[PBE0-D3(BJ)//ωB97X-D3(BJ)] product complex of the gas-phase reaction Ru(EtCp)(dmpd) + Si(NH2)4 → Ru(dmpd)(NH2) + Si(NH2)3(cyclo[C(CH2CH3)CHCHCHCH]), singlet; second reactant: a molecular model of an amino group; surface modeled: silicon nitride; dmpd: 2,4-dimethylpentadienyl (remark: not checked against measurements): H_rel (298 K, separated reactants as zero) = 140.1 kJ/mol